Simulation summary

| formula | space group | functional | remark | result |
|---|---|---|---|---|
| Ba2CaAg3Bi4 | P-4m2 | r2SCAN+rVV10 | - | density of states at the Fermi level with spin-orbit coupling 0.15 per eV per atom |
| Mg4Co | Ibam | DFT (r2SCAN) | metallic, and in good metals electrons carry most of the heat | Pugh's ductility index (B/G) 2.23; speed of longitudinal sound waves 5.33 km s⁻¹; transverse elastic wave velocity v_t 2.82 km s⁻¹; average elastic wave velocity v_m 3.15 km s⁻¹; Θ_D 349 K; minimum phonon thermal conductivity 0.84 W/m-K |